compound	symmetry	case	method	remark	result
diamond cubic silicon	#227	complex of substitutional Al and a monovacancy, charge -1, spin 1, about D3d symmetry, nucleus: Al with 6 Si at 2.74 to 2.76 Å, part of the defect, 2.74 Å from the atom with the most spin	DD-PBE0 on HSE06 geometries	the ground state is unsure	²⁷Al quadrupolar coupling constant 1.92 MHz; local spin population from Voronoi analysis 0.044 electrons
wurtzite aluminum nitride	#186	vacant N site, charge +2, spin 1/2, about C3v symmetry, nucleus: Al with 4 N at 1.86 to 1.93 Å, 5.1 Å from the atom with the most spin, mean of 3 alike	PBEsol on HSE06 geometries	-	²⁷Al quadrupolar coupling constant 6.40 MHz; local spin population from Voronoi analysis 0.002 electrons
α-alumina	-	N dopant on an O site, charge 0, spin 1/2, about C2 symmetry, nucleus: Al with 5 O at 1.84 to 2.02 Å and 1 N at 2.02 Å, 2.02 Å from the atom with the most spin, mean of 2 alike	PBEsol on HSE06 geometries	the sign means little, as η is near 1	²⁷Al quadrupolar coupling constant -3.25 MHz